When wurtzite Al0.75Sc0.25N with Ga on 8.33% of the cation sites ((0001) film at +1% biaxial strain, one quasi-random Al32Sc12Ga4N48 cell, lowest unconstrained path found for polarization reversal in 48 formula units) is calculated with HSE06 on r2SCAN+rVV10 geometries, the computed band gap (at the transition state) is 3.99 eV.
We ran ωB97M-V//ωB97X-D3(BJ) on the gas-phase dissociative ionization e⁻ + Hf(MeCp) → Hf + MeCp⁺ + 2 e⁻ (remark: not checked against measurements; an atom's spin-orbit lowering may be too small; a ground state's spin is unsure) and found that its 0 K thermochemical threshold energy is 12.14 eV.